Computed values

LuTe [P63/mmc] / r2SCAN+rVV10 / spin polarization of the current (negative for minority spin): 0.00 % / root mean square Fermi velocity: 4.67 10⁵ m/s / lowest plasma frequency ω$_{p}$ along any direction: 3.45 eV / ρλ product: 18.6 10⁻¹⁶ Ω m² / resistivity × electron MFP, best axis: 14.7 10⁻¹⁶ Ω m² / resistivity–mean free path product along the least favorable axis: 21.4 10⁻¹⁶ Ω m²